Simulation summary

We ran r2SCAN ΔSCF on r2SCAN+rVV10 geometries on a surface Hf atom (bonded to 7 O; 2.2 Å below the surface's top heavy atom; one of 2 alike) of pristine surface of amorphous HfO2 (remark: its lab check passed, but had no case like this; one small patch, and a learned potential made the glass; its calibration, in a metal, may not carry over; less sure for a transition metal in a compound) and found that its core-level Hf 4f7/2 binding energy (from the vacuum level, calibrated to one measured line) is 22.02 eV. We ran PBEsol ΔSCF on r2SCAN+rVV10 geometries on a Hf atom (in Cl3H2HfO3Zr; bonded to 3 O, and to 2 O of the surface) of the adsorbed product of the step Hf-O-H* + ZrCl4 → Hf-O-ZrCl3* + HCl (earlier: HfCl4 binds at O-H and loses Cl as HCl, then H2O replaces the grafted group's Cl with OH, releasing HCl (three times)) on α-cristobalite SiO2(101) surface with 4.9 single silanol groups per nm² (coverage 0.61 per nm²) (remark: its lab check passed, but had no case like this; its calibration, in a metal, may not carry over; the product may have lower forms; less sure for a transition metal in a compound) and found that its core-level Hf 4f7/2 binding energy (from the vacuum level of the adsorbate-free surface, calibrated to one measured line) is 22.73 eV.